{"formula": "9R-barium ruthenium trioxide", "sg": "No. 166", "case": "+5.4% shear strain between [1-100] and [11-20]", "xc": "DFT-r2SCAN", "mean nearest-neighbor separation [Å]": 2.149, "shortest Ba–X distance (X in the first shell) [Å]": 2.809, "largest Ba–ligand distance in the first coordination shell [Å]": 3.001}
{"formula": "In2Ga2N3As", "sg": "No. 25", "case": "+3.6% biaxial strain in the (010) plane, other dimensions held", "xc": "DFT-r2SCAN", "mean nearest-neighbor separation [Å]": 2.154, "shortest N–X distance (X in the first shell) [Å]": 2.063, "largest N–ligand distance in the first coordination shell [Å]": 2.222}
{"formula": "SnSiGe2", "sg": "Pmm2", "case": "-2.4% uniaxial strain along [100], other dimensions held", "xc": "DFT-r2SCAN", "mean nearest-neighbor separation [Å]": 2.469, "shortest Si–X distance (X in the first shell) [Å]": 2.418, "largest Si–ligand distance in the first coordination shell [Å]": 2.565}
{"formula": "Y2Ag2Te", "sg": "P-6m2", "case": "on the lattice of Y2Cu2Te", "xc": "DFT-PBEsol", "mean nearest-neighbor separation [Å]": 2.770, "mean distance d_avg of the 3 nearest atoms from the Ag site [Å]": 2.356}
{"formula": "NaCdSb", "sg": "P4/nmm", "case": "on the lattice of NaMgSb", "xc": "DFT-r2SCAN", "mean nearest-neighbor separation [Å]": 3.027, "mean distance d_avg of the 4 nearest atoms from the Cd site [Å]": 2.955}
{"formula": "AuCOBr", "sg": "Pmn21", "case": "on the lattice of CuCOBr", "xc": "HSE06+D3", "mean nearest-neighbor separation [Å]": 1.686, "average distance from the Au site to the atoms in its nearest-neighbour shell [Å]": 1.898}
{"formula": "Ge7Si", "sg": "Cm", "case": "+6.75% shear strain between [100] and [010]", "xc": "DFT-r2SCAN", "mean nearest-neighbor separation [Å]": 2.420, "shortest Ge–X distance (X in the first shell) [Å]": 2.404, "largest Ge–ligand distance in the first coordination shell [Å]": 2.473}
{"formula": "Rh5Cd", "sg": "P4/mmm", "case": "+2.4% uniaxial strain along [110], other dimensions held", "xc": "DFT-r2SCAN", "mean nearest-neighbor separation [Å]": 2.674, "shortest Rh–X distance (X in the first shell) [Å]": 2.642, "largest Rh–ligand distance in the first coordination shell [Å]": 2.916}